Calculations on the (110) β-Zn₂P₂O₇ surface (2 O termination above Zn, from the bulk band edges) with r2SCAN meta-GGA yield an electron affinity of 3.12 eV.
With HSE06 hybrid DFT, we obtain for the (100) surface of LuYO₂(O₂) [Cm, no. 8] (O termination above O and Lu, from the bulk band edges) an electron affinity of 1.44 eV.
Calculations on the (011̄2) rhombohedral K₂LiAlF₆ surface [R3̄m, no. 166] (K termination above F, from the bulk band edges) with r2SCAN meta-GGA yield an electron affinity of -1.17 eV.
Calculations on the (001) Cu₂(PO₄)F surface [C2/c, no. 15] (half a plane of Cu termination above OF, 2 O, Cu, O, P, P, O, Cu, 2 O, OF and 2 Cu, from the bulk band edges) with r2SCAN meta-GGA yield an electron affinity of 5.70 eV.
With HSE06 hybrid DFT, we obtain for the (110) Na₂AuBi surface [Cmcm, no. 63] (half a plane of Na termination above Bi, from the bulk band edges) an electron affinity of 2.89 eV.
Calculations on the (001) surface of stannite CuZn2InS4 [I-42m] (ending in half a plane of Zn over 2 S, from the bulk band edges) with HSE06 hybrid DFT yield an electron affinity of 3.56 eV.
Calculations on the (001) La₂CuS₄ surface [P2₁/c, no. 14] (S termination above Cu, from the bulk band edges) with r2SCAN meta-GGA yield an electron affinity of 3.97 eV.
With r2SCAN meta-GGA, we obtain for the (001) NdP₃O₉ surface [C222₁, no. 20] (half a plane of O termination above O and PO₃, from the bulk band edges) (remark: 4f levels left out) an electron affinity of 1.38 eV.
With HSE06 hybrid DFT, we obtain for the (10-10) surface of BaNiF6 [R-3m] (ending in F (out of 3 F) over 2 F (out of 3 F) and BaNi, from the bulk band edges) an electron affinity of 6.64 eV.
With HSE06 hybrid DFT, we obtain for the (101̄) double perovskite Sr₂InNbO₆ surface [P2₁/c, no. 14] (O termination above O and O, from the bulk band edges) an electron affinity of 2.08 eV.
Calculations on the (101̄4) MgHfN₂ surface [R3̄m, no. 166] (MgHfN₂ termination above MgHfN₂, from the bulk band edges) with r2SCAN meta-GGA yield an electron affinity of 2.74 eV.
Calculations on the (100) double perovskite Sr₂CuTeO₆ surface (2 O termination above Sr₂CuTeO₂, from the bulk band edges) with HSE06 hybrid DFT yield an electron affinity of 3.75 eV.
Calculations on the (001) surface of Sc2GeO5 [C2/c] (ending in GeO over Sc, from the bulk band edges) with r2SCAN meta-GGA yield an electron affinity of 1.58 eV.
With r2SCAN meta-GGA, we obtain for the (101) calcium ferrite-type SrIn₂O₄ surface (O (out of InO) termination above O, In (out of InO) and Sr, from the bulk band edges) an electron affinity of 4.28 eV.
With r2SCAN meta-GGA, we obtain for the (001) Nb₂RuPtSn₂ surface [I4̄2d, no. 122] (half a plane of RuPt termination above Nb₂Sn₂, from the bulk band edges) an electron affinity of 3.91 eV.
With r2SCAN+U, we obtain for the (100) CoB₂O₄ surface [C2/c, no. 15] (B termination above 2 O, from the bulk band edges) an electron affinity of 3.30 eV.
With HSE06 hybrid DFT, we obtain for the (100) LuBiO₃ surface [Pnma, no. 62] (2 O termination above BiO, 2 Lu, BiO, 2 O, 2 O and BiO, from the bulk band edges) an electron affinity of 2.45 eV.
Calculations on the (010) ordered Rb₀.₅Li₀.₅F surface [C2/c, no. 15] (2 Li termination above F, from the bulk band edges) with HSE06 hybrid DFT yield an electron affinity of -0.37 eV.
With r2SCAN+rVV10, we obtain for the (010) ordered InAs₀.₂₅P₀.₇₅ surface [Amm2, no. 38] (In₂P₂ termination above In₂AsP, from the bulk band edges) an electron affinity of 4.51 eV.
With r2SCAN+rVV10, we obtain for the (100) surface of Ag2CuTaTe4 [P-42m] (ending in half a plane of Ag over 2 Te, from the bulk band edges) an electron affinity of 3.05 eV.
With HSE06 hybrid DFT, we obtain for the (101) SrAgVO₄ surface [P2₁/m, no. 11] (O termination above 3 O, from the bulk band edges) an electron affinity of 2.97 eV.
Calculations on the (001) BaNb₂O₆ surface [Pmma, no. 51] (half a plane of O termination above O, from the bulk band edges) with HSE06 hybrid DFT yield an electron affinity of 4.38 eV.
Calculations on the (100) BaAl₄S₇ surface [Pmn2₁, no. 31] (half a plane of BaS termination above AlS₂, from the bulk band edges) with HSE06 hybrid DFT yield an electron affinity of 2.01 eV.
With HSE06 hybrid DFT, we obtain for the (101̄2) BaReH₉ surface [P6₃/mmc, no. 194] (H termination above 2 H and 2 H, from the bulk band edges) an electron affinity of 2.36 eV.